Computed values

We ran r²SCAN on Al2Se2Te (I41md) and found that its calculated E$_{gap}$ is 2.93 eV.
When TiRhPdAg (Pmmm) (on the lattice of ZrRhPdAg) is calculated with PBEsol (remark: without LO-TO splitting), the ω$_{max}$(Γ) is 201 cm-1.
We ran SevenNet-0 (machine-learned potential) on InAl3P2Sb2 (Cm) (+1% biaxial strain in the (001) plane) and found that its ΔE vs. the undeformed cell is 1.313 meV per atom and its ⟨σ$_∥$⟩ (tension positive) is 0.797 GPa.
When Mn$_2$RhB$_2$ (Cmmm) (+3% shear strain between [010] and [001]) is calculated with SevenNet-0 (machine-learned potential), the ΔE vs. the undeformed cell is 0.826 meV per atom and the shearing stress (τ) is 0.907 GPa.
When Ag$_2$ZnSiS$_2$Te$_2$ (C2) is calculated with LDA (remark: doubtful: it includes the strain energy of another functional's geometry), the E$_f$ is -0.27 eV atom⁻¹.
When Ga$_5$PAsSb$_3$ (R3m) is calculated with vdW-DF2 (remark: doubtful: it includes the strain energy of another functional's geometry), the E$_f$ is -0.11 eV atom⁻¹.
When BaGa4Al3 (P4/mmm) is calculated with PBEsol (remark: without LO-TO splitting), the ω$_{max}$(Γ) is 329 cm-1.
When SrMg$_2$SbBi (P3m1) is calculated with r²SCAN, the crystal density is 4.967 g/cm^3, the mean NN distance is 3.003 Å, the cell parameter a is 4.768 Å, the length of lattice vector c is 7.929 Å and the average of the 6 shortest interatomic distances from the Sr site is 3.422 Å.
When SrPdCu4 (F-43m) is calculated with MS0, the volume is 15.2 Å³ per atom.
We ran PET-OMAD-S (machine-learned potential) on Nb$_3$GaC$_2$ (P6$_3$/mmc) and found that its C44 is 135.2 GPa, its VRH Poisson's ratio is 0.263, its polycrystalline P-wave velocity is 6.487 km/s, its isotropic aggregate V$_S$ is 3.678 km/s and its Debye temperature (elastic) is 515.8 K.
We ran PBEsol on In$_4$NP$_3$ (Amm2) (remark: without LO-TO splitting) and found that its ω$_{max}$(Γ) is 444 cm-1.
We ran TASK on BiAs3S2Te4 (R3m) and found that its harmonic average of the effective mass of holes over crystal directions is 0.242 mₑ.